Computed values

## orthorhombic AgMo (Cmmm)
PET-MAD-S 1.6 (machine-learned potential) results
atomic volume: 17 Å³/atom

## MnFeNi6 (P4/mmm), -0.5% biaxial strain in the (001) plane
PBEsol results
a: 3.483 angstrom
cell parameter along the c axis: 7.046 angstrom
ρ: 8.996 g/cm^3
mean nearest-neighbour distance: 2.459 angstrom
distance from manganese to the closest atom in its first coordination shell: 2.463 angstrom
first-shell Mn bond distance (max.): 2.496 angstrom

## monoclinic SnGe₂C₃ (Cc), P1 order
revPBE results
m_e*: 0.32 mₑ

## rhombohedral Mn₂S₃ (R3̄c)
rSCAN results
remark: not the ground state
highest spin moment of any atom: 3.864 Bohr magnetons

## cubic CoSi (Fm3̄m)
GFN1-xTB (tight binding) results
E − E(P213): 137.7 meV/atom

## monoclinic ordered Al₀.₅Ga₀.₅As (Pm)
PBEsol results
atomic volume: 23 Å³/atom

## K2NiF4-type Ca₂SiO₄, +2% biaxial strain in the (110) plane
rigid-ion Morse (force field) results
energy relative to the unstrained structure: 10.48 meV/atom
average in-plane normal stress (+ tensile, − compressive): 7.327 GPa

## tetragonal Ga₂FeTe₄ (P4̄2m), +3% biaxial strain in the (001) plane
PBEsol results
remark: not the ground state
a: 6.026 angstrom
cell parameter along the c axis: 5.762 angstrom
ρ: 5.600 g/cm^3
mean nearest-neighbour distance: 2.592 angstrom
distance from iron to the closest atom in its first coordination shell: 2.561 angstrom
first-shell Fe bond distance (max.): 2.561 angstrom

## BaSrZrTiO6 (Pmm2), -0.8% uniaxial strain along [001]
PBEsol results
atomic volume: 13 Å³/atom

## orthorhombic VTiSi₄ (F222), on the lattice of TiNbSi4
LDA (VWN) results
average DOS within approximately ±0.2 eV of the Fermi level: 0.349 states/eV per atom

## monoclinic SiO₂ (C2/c), -4.5% uniaxial strain along [010], other dimensions held
MACE-MPA-0+D3(BJ) (machine-learned potential) results
energy relative to the unstrained structure: 7.472 meV/atom
applied uniaxial stress (σ > 0 for tension): -3.768 GPa

## BiSrSe₂F, two-dimensional structure
PBEsol results
harmonic mean of the directional hole effective masses: 0.110 mₑ